Simulation summary

compound, space group, method, remark, formation energy [eV per atom]
In2SiO5, Cmcm, DFT-LDA, doubtful: it includes the strain energy of another functional's geometry, -2.26
FeSeS, Pmn21, revTPSS, -, -0.43